DFT results

compound	space group	theory	remark	ΔE_mix vs. I4/mmm CaCu4Al8 and I4/mmm CaAu4Al8 [meV atom⁻¹]
monoclinic Al8 Au2 Ca1 Cu2	C2/m	LDA	doubtful: it includes the strain energy of another functional's geometry	-16.31